Formula  System  Method  Remark  Additional specific resistance due to the solute [fΩ m²]  Specific resistance [fΩ m²]  Mean probability of electron backscattering at the interface [%]  Landauer conductance per unit cross-sectional area [×10¹⁵ S/m²]
W substituting for Al at the Σ5 (310)[001] symmetric tilt grain boundary in θ-CuAl2  segregant areal density 2.2 nm^-2  r2SCAN + Landauer transport  this method missed its lab check on pure metals' clean boundaries; may include another fault beside the boundary; may not be converged  0.476  0.978  47.5  0.4853
Mo at the Σ = 9 (114)[1-10] symmetric tilt grain boundary in fcc Rh  replacing Rh, 0.82 solute atoms per nm²  r2SCAN + Landauer transport  this method missed its lab check on pure metals' clean boundaries; may not be converged  0.019  0.428  50.4  1.177
Ta at the Σ9 (221)[1-10] symmetric tilt grain boundary in fcc Ir  substituting for Ir, 2.25 solute atoms per nm²  PBEsol+SOC + Landauer transport  the same calculation in r2SCAN missed its lab check on pure metals' clean boundaries; may not be converged  0.124  0.796  59.8  0.7517
Cu at the Σ19 symmetric tilt GB in fcc Al with boundary plane (331) and tilt axis [1-10]  interstitial solute, areal density 5.75 nm⁻²  PBEsol + Landauer transport  the same calculation in r2SCAN missed its lab check on pure metals' clean boundaries; may not be converged  0.083  0.421  38.0  0.9026
P solute at the Σ13(320)[001] symmetric tilt grain boundary of fcc Cu  replacing Cu, 1.45 solute atoms per nm²  LAK + Landauer transport  the same calculation in r2SCAN missed its lab check on pure metals' clean boundaries; may not be converged  0.171  0.291  25.3  0.8681
B solute at the Σ19(116)[1-10] symmetric tilt GB in bcc W  interstitial solute, areal density 3.23 nm⁻²  LAK + Landauer transport  the same calculation in r2SCAN missed its lab check on pure metals' clean boundaries; the functionals differ widely on the added resistance; may not be converged  -0.26  1.31  50.3  0.3843
Ru in place of Si at the (131) twin boundary in C54-phase TiSi2  solute coverage 1.37 nm⁻², axes a < b < c  PBEsol + Landauer transport  the same calculation in r2SCAN missed its lab check on pure metals' clean boundaries; may not be converged  0.11  2.03  55.8  0.2753
Ru at the Σ11 (113)[1-10] symmetric tilt grain boundary in bcc Mo  substituting for Mo, 3.04 solute atoms per nm²  LAK + Landauer transport  the same calculation in r2SCAN missed its lab check on pure metals' clean boundaries; may not be converged  0.135  1.04  55.1  0.5276
Ru_Sc substitutional defect at the Σ11 (113)/[1-10] symmetric tilt GB in L1₂ Al3Sc  segregant areal density 0.9 nm^-2  PBEsol + Landauer transport  the same calculation in r2SCAN missed its lab check on pure metals' clean boundaries; may not be converged  0.010  1.72  49.8  0.2886
fluorite CoSi2 Σ9 (221)[1-10] symmetric tilt grain boundary with P replacing Co  segregant areal density 2.36 nm^-2  LAK + Landauer transport  the same calculation in r2SCAN missed its lab check on pure metals' clean boundaries; the solute hardly binds there; the solute's site lies off the boundary plane; may not be converged  0.020  2.08  62.6  0.3015
Ag at the (11-21)[1-100] symmetric tilt grain boundary in hcp Ru  substituting for Ru, 1.19 solute atoms per nm²  LAK + Landauer transport  the same calculation in r2SCAN missed its lab check on pure metals' clean boundaries; may not be converged  0.084  0.482  43.0  0.8936
Zn_Ru substitution at the Σ3 (111)[1-10] STGB in CsCl-type RuAl  segregant areal density 3.24 nm^-2  LAK + Landauer transport  the same calculation in r2SCAN missed its lab check on pure metals' clean boundaries; may not be converged  0.71  2.24  75.7  0.3376
P-for-Si substitution at the (111) twin boundary of MnP-structure NiSi  segregant areal density 2.63 nm^-2  LAK + Landauer transport  the same calculation in r2SCAN missed its lab check on pure metals' clean boundaries; may not be converged  -0.010  1.61  49.5  0.3067